Calculated properties

When migration of the Ag interstitial in Si-I (path: the lowest for long-range travel, charge +1) is calculated with r²SCAN (remark: this method missed its lab check), the migration volume (positive if pressure raises the barrier) is 3.7 Å³, the slope of the migration barrier with tensile biaxial strain in the (001) plane is -28 meV/%, the slope of the migration barrier with tensile strain under uniaxial stress along [110] (minimum over orientations) is -31 meV/% and the slope of the migration barrier with tensile strain under uniaxial stress along [110] (maximum over orientations) is 4 meV/%.
We ran HSE06-D3(BJ)//r²SCAN+rVV10 on imidazole adsorbed on methylated amorphous SiO2 (a model of SiOCH), with 2.8 Si-CH3 and 1.4 OH per nm² (1.45 nm² cell) (remark: not checked against measurements; one patch of a glass that a learned potential made; the slab may have a lower form) and found that its molecular adsorption energy (negative if bound) is -1.13 eV.